Simulation summary

At the PBE+D3(BJ) level, a 2D sheet of ZrS$_{2}$ (2L, θ = 180°, S atop Zr) shows an electron affinity of 5.4 eV.

According to HSE06@PBE, a sheet of InGaSSe (two layers, turned 180°, Se over a hollow) (remark: doubtful) has an electron affinity of 4.4 eV.

At the PBE+D3(BJ) level, a 2D sheet of MoSeTe (parallel bilayer, Se-on-Te stacking) (remark: doubtful) shows an electron affinity of 3.4 eV.

At the DFT (r2SCAN) level, a sheet of BiSbSe3 (remark: doubtful) shows an electron affinity of 4.9 eV.

At the rev-vdW-DF2 level, a sheet of Si3H shows an electron affinity of 3.9 eV.

According to HSE03, a sheet of CuI (two layers, turned 180°, I over I) has an electron affinity of 2.5 eV.

At the DFT-LDA level, a 2D sheet of Sb$_{2}$Se$_{2}$Te (bilayer, parallel stacking, Se over Se) shows an electron affinity of 4.9 eV.

At the HSE06@PBE level, a 2D sheet of Tl$_{2}$O shows an electron affinity of 3.8 eV.

According to DFT-LDA, a 2D sheet of CdBr$_{2}$ (two stacked monolayers, same orientation, bromine above deeper-lying bromine) has an electron affinity of 4.3 eV.

At the DFT (r2SCAN) level, a 2D sheet of PtSSe (bilayer, parallel stacking, S over S) (remark: doubtful) shows an electron affinity of 4.4 eV.

According to HSE06@PBE, a 2D sheet of GaInS$_{2}$ (parallel bilayer, S-on-In stacking) (remark: doubtful) has an electron affinity of 4.6 eV.

At the DFT-LDA level, a sheet of WSTe (two layers, parallel, S over Te) (remark: doubtful) shows an electron affinity of 3.3 eV.

At the r2SCAN+D3(BJ) level, a sheet of PbHgTe2 (two layers, parallel, Te over a hollow) (remark: doubtful) shows an electron affinity of 4.7 eV.

At the r2SCAN+D3(BJ) level, a 2D sheet of MoSTe (remark: doubtful) shows an electron affinity of 4.9 eV.

At the PBE+D3 level, a 2D sheet of InS (bilayer, parallel stacking, S over S) shows an electron affinity of 4.7 eV.

According to HSE03, a 2D sheet of PbI$_{2}$ (bilayer, 180° twist, I above subsurface I) has an electron affinity of 3.7 eV.